Computed values

CHKN$_2$ [#19], (011) face, H-terminated, with NH beneath
functional: r2SCAN+rVV10
E − E$_{VBM}$ of occupied surface states: 0.35 eV
scalar surface stress ½ Tr f (positive if tensile): 0.1 N/m

AlFeMgO$_4$ [#91], (001) face, terminated by a half layer of Mg, with O beneath
functional: r2SCAN+U
E − E$_{VBM}$ of occupied surface states: 0.37 eV
scalar surface stress ½ Tr f (positive if tensile): 1.6 N/m